When a (100)-oriented surface of Ca7LiTe8F48 (space group I4mm) is calculated with DFT (r2SCAN), the surface formation energy is 0.15 J/m².

When a (20-21)-oriented surface of Cu2S (space group P-31c) is calculated with DFT (r2SCAN), the surface formation energy is 0.07 J/m².